First-principles data

clean AlAs(001)-c(4×4)β, reaction AsH3(g) → AsH2* + H* (dissociative adsorption) at the two atoms of one dimer (bare As and bare As), the dimer is the middle one of its block, 1.28 nm² cell by HSE06-D3(BJ)//r2SCAN+rVV10 (remark: not checked against measurements; other bonds change too) => E(product) − E(separated reactants) 0.77 eV
scission of surface-bound CHCHCH into surface-bound C2H2 and CH on Co(0001) by rev-vdW-DF2 (remark: not checked against measurements) => energy change of the surface reaction, each species adsorbed on its own -0.31 eV
hydroxylated monoclinic-phase HfO2(-111) at 2.3 terminal OH, 2.3 bridging OH and 2.3 H2O per nm², reaction O-H* + Hf(NMe2)4 → O-Hf(NMe2)3* + HNMe2 (first ligand exchange), in-plane supercell area of 1.31 nm² by HSE06-D3(BJ)//r2SCAN+rVV10 (remark: not checked against measurements) => energy of the separated products relative to the separated reactants -2.57 eV, E_rxn at the preferred site among those considered (non-interacting reactants to non-interacting products) -3.11 eV, reaction energy ΔE from non-interacting reactants to adsorbed products, desorption not included -3.01 eV, energy required to desorb the gaseous product 0.44 eV
reaction Al(hfac)I* → Al(hfac)* + I* on Al/Cu-terminated θ-CuAl2(101), hfac: hexafluoroacetylacetonate by r2SCAN+rVV10//rev-vdW-DF2 (remark: this method puts whole depositions too far uphill) => energy change of the surface reaction, each species adsorbed on its own -0.01 eV
the reaction SiBr3CH3* → SiBr2CH3* + Br* on Si/Ti-terminated C54-TiSi2(131) (axes a < b < c) by RPBE//rev-vdW-DF2 (remark: not checked against measurements) => energy change of the surface reaction, each species adsorbed on its own -2.02 eV
elementary step Zr(CH3C(CH2)CH3)F3* → ZrF3* + CH3C(CH2)CH3* on Al-terminated D0_23 ZrAl3(110) by optB88-vdW//rev-vdW-DF2 (remark: this method puts whole depositions too far uphill) => energy change of the surface reaction, each species adsorbed on its own 0.53 eV
reaction Ru(chd)(CO)3* → Ru(chd)(CO)2* + CO* on Ru(10-15), chd: 1,3-cyclohexadiene by r2SCAN+rVV10//rev-vdW-DF2 (remark: this method puts whole depositions too far uphill) => energy change of the surface reaction, each species adsorbed on its own -1.51 eV
NH3(a) → NH2(a) + H(a) on the Mo(110) surface with a preadsorbed iodine density of 6.2 atoms/nm², in-plane cell area 1.12 nm² by rev-vdW-DF2 (remark: not checked against measurements) => energy change of the surface reaction, each species adsorbed on its own -0.57 eV
uncovered Ge(100)-p(2×2) with buckled surface dimers, reaction SiH3* → SiH2* + H* (further dissociation; following SiH3(NiPr2) → SiH3* + NiPr2*; the grafted Si is bonded to one Ge of the surface), A = 1.28 nm² per surface cell by r2SCAN+rVV10 (remark: not checked against measurements) => reaction energy for forming the product at the most favourable site found -0.18 eV
the reaction CH2OH* → CHOH* + H* on Si-terminated HfSi(210) (axes b < c < a) by r2SCAN+rVV10//rev-vdW-DF2 (remark: not checked against measurements) => energy change of the surface reaction, each species adsorbed on its own -0.05 eV
the reaction SiH2Cl2* → SiHCl2* + H* on Si-terminated IrSi(011) (axes b < a < c) precovered with 5.1 F per nm², 1.57 nm² cell by optB88-vdW//rev-vdW-DF2 (remark: not checked against measurements; it may split as it lands) => energy change of the surface reaction, each species adsorbed on its own -1.16 eV
(0001) surface of GaN with three quarters of the topmost gallium atoms capped by NH2 and the remainder by NH3, etch step *Ga + *NH2 + HI(g) → *Ga-I + NH3(g) (HI turning NH2 into NH3), surface area of 1.05 nm² per cell by rev-vdW-DF2//r2SCAN+rVV10 (remark: not checked against measurements; the polar slab has an unscreened field) => most favorable ΔEr among the sites examined, with reactants and products both at infinite separation -0.93 eV, final-state energy before desorption, relative to the separated reactants -0.78 eV
RuAl(110) with 1.0 Cl per nm² on its terrace, etch step *RuCl3 + *Cl → RuCl4(g) (the Ru is an adatom, and takes Cl from the terrace), surface area of 1.00 nm² per cell by RPBE//r2SCAN+rVV10 (remark: not checked against measurements; its electronic state is in doubt; r2SCAN+rVV10's magnetism here may be an artefact) => reaction energy to the adsorbed product in its most stable configuration found -0.40 eV
otherwise clean Si(001)-2×1, reaction SiH2Cl* → SiHCl* + H* (decomposition of an adsorbed fragment; the group's H moves to a surface Si atom that is three or more bonds from its site, and its Si atom bonds to a surface Si atom that is two bonds from its site) at the two atoms of one dimer (Si-SiH2Cl and Si-Cl), 2.36 nm² cell by HSE06-D3(BJ)//r2SCAN+rVV10 (remark: not checked against measurements; a bare dimer is flat rather than buckled in some state; the reference surface relaxed to a lower form) => ΔrE -0.48 eV
reaction Mo((CH3)3CN)2(N(CH3)2)2* → Mo((CH3)3CN)(N(CH3)2)2* + (CH3)3CN* on Si-terminated Mo3Si(110) by rev-vdW-DF2 (remark: this method puts whole depositions too far uphill) => energy change of the surface reaction, each species adsorbed on its own -0.66 eV
reaction Rh(EtCp)* + O* → Rh(cyclo[C(CHCH3)CHCHCHCH])* + OH* on Rh(100) by r2SCAN+rVV10//rev-vdW-DF2 (remark: this method puts whole depositions too far uphill; an adsorbate's ring lies on the surface, and has nearly left its metal) => energy change of the surface reaction, each species adsorbed on its own -0.77 eV
SrTiO3(001) (tetragonal phase, SrO termination, no adsorbates), etch step SOCl2(g) → Cl (on 4 Sr) + SOCl (on 1 O and 3 Sr), with the surface's Ti-O, Sr-O, Sr-O and Sr-O parted (SOCl2 breaking its S-Cl bond), surface area of 1.21 nm² per cell by RPBE//r2SCAN+rVV10 (remark: not checked against measurements) => energy of the product relative to the separated reactants -4.14 eV
splitting of chemisorbed Ti(CH3)Cl3 into adsorbed Ti(CH3)Cl2 and a chlorine adatom on Al-terminated Al3Ti(110) by rev-vdW-DF2 (remark: this method puts whole depositions too far uphill) => energy change of the surface reaction, each species adsorbed on its own 0.40 eV
bare α-quartz SiO2(0001), closed by siloxane bridges, reaction ZrCl4 → ZrCl3* + Cl* (dissociative adsorption), 1.44 nm² cell by HSE06-D3(BJ)//r2SCAN+rVV10 (remark: not checked against measurements; another bond may react more easily; may be largely strain) => E(product) − E(separated reactants) 3.29 eV
reaction AlH(Me-amd)* → AlH* + Me-amd* on Al-terminated Ni2Al3(10-11), Me-amd: N,N'-dimethylacetamidinate by optB88-vdW//rev-vdW-DF2 (remark: this method puts whole depositions too far uphill) => energy change of the surface reaction, each species adsorbed on its own -0.01 eV
the reaction Hf(N(CH3)2)3(Cp)* + H* → Hf(N(CH3)2)2(Cp)* + HN(CH3)2* on Hf/N-terminated HfN(100) by RPBE//rev-vdW-DF2 (remark: this method puts whole depositions too far uphill) => energy change of the surface reaction, each species adsorbed on its own -0.84 eV
TiO* dissociation to Ti* + O* at the N/Ti-terminated TiN(100) surface by r2SCAN+rVV10//rev-vdW-DF2 (remark: this method puts whole depositions too far uphill) => energy change of the surface reaction, each species adsorbed on its own 2.25 eV
the reaction Pt(CH2CHCH2)* → Pt(CH2CCH2)* + H* on Pt(111) by rev-vdW-DF2 (remark: this method puts whole depositions too far uphill) => energy change of the surface reaction, each species adsorbed on its own 0.27 eV
amorphous Si3N4 with 4.3 × 10¹⁴ F/cm² and 4.3 × 10¹⁴ NH/cm², etch step (*N)3SiF + CH3F(g) → (*N)2SiF2 + *N(CH3) (CH3F breaking the Si-N back bond), fourfold-coordinated Si, initially 1.58 Å from F and 1.73/1.77/1.80 Å from its N neighbors, 1.80 Å bond dissociates, 1.16 nm² simulation cell by HSE06-D3(BJ)//r2SCAN+rVV10 (remark: not checked against measurements; its edge-sharing tetrahedra may be unusually reactive; one patch of a glass that a learned potential made; one site of one small amorphous model; the surface is metastable, as it has a lower form) => energy change on forming the product from the separated reactants -1.11 eV